* Li$_3$PS$_2$Se$_2$ [Fmm2], ε_[001] = -1.5%, uniaxial: HSE06@PBE (remark: doubtful: the step to a band edge, which was taken from another method's bands, may not hold here) calculated lowest direct band-gap energy E$_{dir}$ 2.765 eV